wurtzite ZnO (P63mc) | PET-OMat-S+D3(BJ) (machine-learned potential) | C44: 40.66 GPa | Poisson's ratio (Voigt–Reuss–Hill average): 0.355 | longitudinal sound speed in the polycrystalline material: 5.896 km/s | vt (polycrystal): 2.793 km/s | Debye temperature from elastic constants: 407.1 K [measured: C44 42.47 GPa, Poisson's ratio 0.353 (wurtzite, Voigt average from measured single-crystal stiffnesses), longitudinal speed of sound 6340 m/s, transverse speed of sound 2868 m/s (ceramic, conventionally sintered, extrapolated to zero porosity, ultrasonic velocity), Debye temperature 416 K (wurtzite, calorimetric, low-temperature limit)]
TiNi2Ge2 (I4/mmm, no. 139) | MACE-MPA-0 (machine-learned potential) | C44: 69.91 GPa | ω_max(Γ) of the simulation cell: 305.5 1/cm | Poisson's ratio (Voigt–Reuss–Hill average): 0.346 | longitudinal sound speed in the polycrystalline material: 5.814 km/s | vt (polycrystal): 2.821 km/s | Debye temperature from elastic constants: 390.3 K
Zr2TaVN2 (P4mm) | PET-OMat-S (machine-learned potential) | C44: 106.6 GPa | ω_max(Γ) of the simulation cell: 533.5 1/cm | Poisson's ratio (Voigt–Reuss–Hill average): 0.274 | longitudinal sound speed in the polycrystalline material: 6.247 km/s | vt (polycrystal): 3.487 km/s | Debye temperature from elastic constants: 483.2 K
BaPd2Ga (R-3m, no. 166) | SevenNet-0 (machine-learned potential) | C44: 15.47 GPa | Poisson's ratio (Voigt–Reuss–Hill average): 0.348 | longitudinal sound speed in the polycrystalline material: 3.398 km/s | vt (polycrystal): 1.641 km/s | Debye temperature from elastic constants: 189.8 K
Hf2Ru2SiGe (P-6m2, no. 187), 1 + 1 superlattice | MACE-MPA-0 (machine-learned potential) | C44: 48.85 GPa | Poisson's ratio (Voigt–Reuss–Hill average): 0.373 | longitudinal sound speed in the polycrystalline material: 4.509 km/s | vt (polycrystal): 2.029 km/s | Debye temperature from elastic constants: 268.3 K
InBiTe2 (R-3m, no. 166) | PBEsol | C44: 40.95 GPa | Poisson's ratio (Voigt–Reuss–Hill average): 0.248 | longitudinal sound speed in the polycrystalline material: 3.019 km/s | vt (polycrystal): 1.748 km/s | Debye temperature from elastic constants: 181.6 K
Sc2AsBi (R-3m, no. 166) | PET-OMat-S (machine-learned potential) | C44: 48.76 GPa | ω_max(Γ) of the simulation cell: 219.5 1/cm | Poisson's ratio (Voigt–Reuss–Hill average): 0.293 | longitudinal sound speed in the polycrystalline material: 4.157 km/s | vt (polycrystal): 2.251 km/s | Debye temperature from elastic constants: 259.8 K
Y2MoO2 (I4/mmm, no. 139) | r2SCAN | C44: 29.92 GPa | ω_max(Γ) of the simulation cell: 518.6 1/cm | maximum atom-resolved spin moment: 3.122 Bohr magnetons | Poisson's ratio (Voigt–Reuss–Hill average): 0.287 | longitudinal sound speed in the polycrystalline material: 5.035 km/s | vt (polycrystal): 2.750 km/s
BaWNiAs2 (I-4m2, no. 119) | SevenNet-0 (machine-learned potential) | C44: 21.78 GPa | ω_max(Γ) of the simulation cell: 213.0 1/cm | Poisson's ratio (Voigt–Reuss–Hill average): 0.392
K6OS2 (P-3m1, no. 164) | MACE-MPA-0 (machine-learned potential) | C44: 13.72 GPa | ω_max(Γ) of the simulation cell: 287.1 1/cm | Poisson's ratio (Voigt–Reuss–Hill average): 0.254 | longitudinal sound speed in the polycrystalline material: 4.276 km/s | vt (polycrystal): 2.455 km/s | Debye temperature from elastic constants: 268.8 K
FrCdAs (P-6m2, no. 187) | HSE06 | C44: 9.73 GPa | ω_max(Γ) of the simulation cell: 184.8 1/cm | Poisson's ratio (Voigt–Reuss–Hill average): 0.248 | longitudinal sound speed in the polycrystalline material: 2.754 km/s | vt (polycrystal): 1.594 km/s | Debye temperature from elastic constants: 158.6 K
ZrTaV2GeSi (P4mm, no. 99), 1 + 1 superlattice | SevenNet-0 (machine-learned potential) | C44: 63.31 GPa | ω_max(Γ) of the simulation cell: 357.5 1/cm | Poisson's ratio (Voigt–Reuss–Hill average): 0.389
AgGaSeS (P-4m2), 2 + 2 superlattice | r2SCAN | C44: 22.81 GPa | Poisson's ratio (Voigt–Reuss–Hill average): 0.358 | longitudinal sound speed in the polycrystalline material: 4.160 km/s | vt (polycrystal): 1.957 km/s | Debye temperature from elastic constants: 230.3 K
HfBi2 (P4/nmm, no. 129) | PET-MAD-S 1.6 (machine-learned potential) | C44: 11.53 GPa | Poisson's ratio (Voigt–Reuss–Hill average): 0.364 | longitudinal sound speed in the polycrystalline material: 3.075 km/s | vt (polycrystal): 1.421 km/s | Debye temperature from elastic constants: 158.8 K
AgGaSe2 (P-4m2, no. 115) | SevenNet-0+D3(BJ) (machine-learned potential) | C44: 9.60 GPa | Poisson's ratio (Voigt–Reuss–Hill average): 0.410 | longitudinal sound speed in the polycrystalline material: 3.420 km/s | vt (polycrystal): 1.334 km/s | Debye temperature from elastic constants: 154.9 K [measured: AgGaSe2 (chalcopyrite, I-42d): Debye temperature 156 K]
BaCuSb (P6_3/mmc, no. 194) | PBEsol | C44: 31.22 GPa | Poisson's ratio (Voigt–Reuss–Hill average): 0.241 | longitudinal sound speed in the polycrystalline material: 3.810 km/s | vt (polycrystal): 2.224 km/s | Debye temperature from elastic constants: 241.7 K